First-principles data

Within DFT (PBEsol), the CuNb2CS2(11-20) surface (P3m1) (5.0 Å slab) is found to have a calculated band gap of 0.00 eV.
Al3Cu7Ag2 (Imm2) was studied in DFT (PBEsol), where its calculated band gap equals 0.00 eV.
Ca2CdO3 (P-3m1) was studied in HSE06 hybrid DFT, where its calculated band gap equals 3.87 eV.
InZnPt2Mg2 (P-4m2) was studied in HSE06 hybrid DFT, where its calculated band gap equals 0.00 eV.
Within HSE06 hybrid DFT, the Al2Ag2Ba(100) surface (P4/nmm) (4.6 Å slab) is found to have a calculated band gap of 0.00 eV.
Within r²SCAN+SOC, the Sn3AgAu3(10-11) surface (R-3) (12.9 Å slab) is found to have a calculated band gap of 0.00 eV.
Ga4CoRu2Sc (R-3m) was studied in HSEsol, where its calculated band gap equals 0.00 eV.
Within HISS, Ni8PtCo2 (C2/m) is found to have a calculated band gap of 0.00 eV.